{"compound": "In3PAsSb", "space_group": "Pmm2", "system": "neutral antisite antimony on the arsenic sublattice (SbAs) (site 1 of 2), calculated in a cell of 24 atoms", "method": "DFT-r2SCAN", "mean radial displacement of the defect's first coordination shell (positive outward) [Å]": 0.124, "max. displacement of host atoms [Å]": 0.144}
{"compound": "V2SiN2S2", "space_group": "P-6m2", "system": "neutral sulfur vacancy (Vac_S), calculated in a cell of 28 atoms", "method": "DFT-r2SCAN", "mean radial displacement of the defect's first coordination shell (positive outward) [Å]": 0.078, "max. displacement of host atoms [Å]": 0.376}
{"compound": "Sn4S3SeTe4", "space_group": "Cm", "system": "neutral tin vacancy (VSn) (site 3 of 3), calculated in a cell of 48 atoms", "method": "DFT-r2SCAN", "mean radial displacement of the defect's first coordination shell (positive outward) [Å]": -0.244, "max. displacement of host atoms [Å]": 2.415}
{"compound": "NaZnSO4F", "space_group": "C2/c", "system": "neutral O vacancy (site 2 of 2), 32-atom cell", "method": "DFT-r2SCAN", "mean radial displacement of the defect's first coordination shell (positive outward) [Å]": -0.087, "max. displacement of host atoms [Å]": 0.377}
{"compound": "VIrCoGa", "space_group": "F-43m", "system": "neutral iridium vacancy (Vac_Ir), calculated in a cell of 32 atoms", "method": "DFT-r2SCAN", "mean radial displacement of the defect's first coordination shell (positive outward) [Å]": -0.160, "max. displacement of host atoms [Å]": 0.261}
{"compound": "WCo4NiSi9", "space_group": "R3m", "system": "neutral silicon vacancy (VSi) (site 5 of 9), calculated in a cell of 45 atoms", "method": "DFT-r2SCAN", "remark": "doubtful: the result may have an error that comes from the set-up or the analysis", "mean radial displacement of the defect's first coordination shell (positive outward) [Å]": -0.023}
{"compound": "Lu4B3C4", "space_group": "P2/m", "system": "neutral carbon vacancy (VC) (site 1 of 2), calculated in a cell of 44 atoms", "method": "DFT-PBEsol", "mean radial displacement of the defect's first coordination shell (positive outward) [Å]": 0.063, "max. displacement of host atoms [Å]": 0.240}
{"compound": "CsClF2", "space_group": "R-3m", "system": "neutral F vacancy, 32-atom cell", "method": "DFT-r2SCAN", "mean radial displacement of the defect's first coordination shell (positive outward) [Å]": -0.474, "max. displacement of host atoms [Å]": 0.474}
{"compound": "HfNbMn2", "space_group": "Fm-3m", "system": "neutral Mn-on-Hf antisite, 32-atom cell", "method": "DFT-PBEsol", "mean radial displacement of the defect's first coordination shell (positive outward) [Å]": -0.078, "max. displacement of host atoms [Å]": 0.078}
{"compound": "Hf2Ge", "space_group": "P-62m", "system": "neutral germanium vacancy (VGe) (site 2 of 2), calculated in a cell of 27 atoms", "method": "DFT-r2SCAN", "mean radial displacement of the defect's first coordination shell (positive outward) [Å]": 0.008, "max. displacement of host atoms [Å]": 0.175}
{"compound": "Pb4Sn3S7", "space_group": "Imm2", "system": "neutral S-on-Pb antisite (site 3 of 4), 28-atom cell", "method": "DFT-r2SCAN", "mean radial displacement of the defect's first coordination shell (positive outward) [Å]": 0.086, "max. displacement of host atoms [Å]": 0.319}
{"compound": "La2Rh3Co2B4", "space_group": "Fmmm", "system": "neutral antisite boron on the cobalt sublattice (BCo), calculated in a cell of 33 atoms", "method": "DFT-r2SCAN", "mean radial displacement of the defect's first coordination shell (positive outward) [Å]": -0.102, "max. displacement of host atoms [Å]": 0.108}
{"compound": "Au2InGa2", "space_group": "P63/mmc", "system": "neutral Au vacancy, 30-atom cell", "method": "DFT-r2SCAN", "mean radial displacement of the defect's first coordination shell (positive outward) [Å]": -0.171, "max. displacement of host atoms [Å]": 0.320}
{"compound": "CrAu6In", "space_group": "P4/mmm", "system": "neutral antisite gold on the indium sublattice (AuIn), calculated in a cell of 32 atoms", "method": "DFT-r2SCAN", "remark": "not the ground state", "mean radial displacement of the defect's first coordination shell (positive outward) [Å]": -0.010, "max. displacement of host atoms [Å]": 0.013}
{"compound": "Sr3Gd4O9", "space_group": "R3", "system": "neutral Sr vacancy (site 1 of 3), 32-atom cell", "method": "DFT-PBEsol", "mean radial displacement of the defect's first coordination shell (positive outward) [Å]": 0.560, "max. displacement of host atoms [Å]": 0.930}
{"compound": "AuGeAs2", "space_group": "I-42d", "system": "neutral arsenic vacancy (VAs), calculated in a cell of 32 atoms", "method": "DFT-r2SCAN", "mean radial displacement of the defect's first coordination shell (positive outward) [Å]": 0.028, "max. displacement of host atoms [Å]": 0.404}
{"compound": "MgSn2O3", "space_group": "Pmmn", "system": "neutral Mg vacancy, 24-atom cell", "method": "r2SCAN+D3(BJ)", "mean radial displacement of the defect's first coordination shell (positive outward) [Å]": 0.269, "max. displacement of host atoms [Å]": 1.171}
{"compound": "ZrNbCN", "space_group": "Pmm2", "system": "neutral zirconium vacancy (VZr) (next to 4 C and 2 N), calculated in a cell of 32 atoms", "method": "DFT-r2SCAN", "mean radial displacement of the defect's first coordination shell (positive outward) [Å]": 0.047, "max. displacement of host atoms [Å]": 0.169}
{"compound": "Sc2Rh5AlB2", "space_group": "P4/mbm", "system": "neutral scandium vacancy (VSc), calculated in a cell of 40 atoms", "method": "DFT-r2SCAN", "mean radial displacement of the defect's first coordination shell (positive outward) [Å]": -0.009, "max. displacement of host atoms [Å]": 0.072}
{"compound": "Ti4AlGeC2", "space_group": "P-6m2", "system": "neutral aluminum vacancy (VAl), calculated in a cell of 32 atoms", "method": "DFT-r2SCAN", "mean radial displacement of the defect's first coordination shell (positive outward) [Å]": 0.007, "max. displacement of host atoms [Å]": 0.032}
{"compound": "In4AsSb3", "space_group": "I-42m", "system": "neutral arsenic vacancy (VAs), calculated in a cell of 32 atoms", "method": "DFT-r2SCAN", "mean radial displacement of the defect's first coordination shell (positive outward) [Å]": -0.281, "max. displacement of host atoms [Å]": 0.291}
{"compound": "Co2PtNi3", "space_group": "Amm2", "system": "neutral nickel vacancy (VNi) (next to 4 Co, 6 Ni and 2 Pt), calculated in a cell of 36 atoms", "method": "DFT-PBEsol", "mean radial displacement of the defect's first coordination shell (positive outward) [Å]": -0.018, "max. displacement of host atoms [Å]": 0.049}
{"compound": "LaCu4Ga6", "space_group": "P-6m2", "system": "neutral gallium vacancy (VGa) (12-fold site), calculated in a cell of 33 atoms", "method": "DFT-r2SCAN", "mean radial displacement of the defect's first coordination shell (positive outward) [Å]": -0.026, "max. displacement of host atoms [Å]": 0.163}
{"compound": "TaNbMo6", "space_group": "P4/mmm", "system": "neutral Nb-on-Ta antisite, 32-atom cell", "method": "DFT-r2SCAN", "mean radial displacement of the defect's first coordination shell (positive outward) [Å]": -0.003, "max. displacement of host atoms [Å]": 0.005}
{"compound": "Sr2Mg6Sn3", "space_group": "P31m", "system": "neutral Sn-on-Sr antisite, 33-atom cell", "method": "DFT-r2SCAN", "mean radial displacement of the defect's first coordination shell (positive outward) [Å]": -0.013, "max. displacement of host atoms [Å]": 0.159}
{"compound": "ScHCl", "space_group": "R-3m", "system": "neutral chlorine vacancy (VCl), calculated in a cell of 24 atoms", "method": "r2SCAN+D3(BJ)", "mean radial displacement of the defect's first coordination shell (positive outward) [Å]": -0.032, "max. displacement of host atoms [Å]": 0.041}
{"compound": "LiH2SeI", "space_group": "Pmma", "system": "neutral lithium vacancy (VLi), calculated in a cell of 40 atoms", "method": "DFT-r2SCAN", "mean radial displacement of the defect's first coordination shell (positive outward) [Å]": 0.031, "max. displacement of host atoms [Å]": 0.505}
{"compound": "IrB", "space_group": "P63/mmc", "system": "neutral iridium vacancy (VIr), calculated in a cell of 32 atoms", "method": "DFT-r2SCAN", "mean radial displacement of the defect's first coordination shell (positive outward) [Å]": 0.052, "max. displacement of host atoms [Å]": 0.053}
{"compound": "WPd6Zn", "space_group": "P4/mmm", "system": "neutral antisite tungsten on the zinc sublattice (WZn), calculated in a cell of 32 atoms", "method": "DFT-r2SCAN", "mean radial displacement of the defect's first coordination shell (positive outward) [Å]": -0.034, "max. displacement of host atoms [Å]": 0.057}
{"compound": "GaAlPAs", "space_group": "Pmm2", "system": "neutral antisite gallium on the arsenic sublattice (GaAs), calculated in a cell of 32 atoms", "method": "DFT-r2SCAN", "mean radial displacement of the defect's first coordination shell (positive outward) [Å]": 0.018, "max. displacement of host atoms [Å]": 0.194}
{"compound": "Sn2GeSi", "space_group": "I-42d", "system": "neutral antisite germanium on the tin sublattice (GeSn), calculated in a cell of 32 atoms", "method": "DFT-r2SCAN", "mean radial displacement of the defect's first coordination shell (positive outward) [Å]": -0.132, "max. displacement of host atoms [Å]": 0.137}
{"compound": "CdZnSeTe", "space_group": "I212121", "system": "neutral tellurium vacancy (VTe) (site 1 of 2), calculated in a cell of 32 atoms", "method": "DFT-HSE06", "mean radial displacement of the defect's first coordination shell (positive outward) [Å]": -0.245, "max. displacement of host atoms [Å]": 0.868}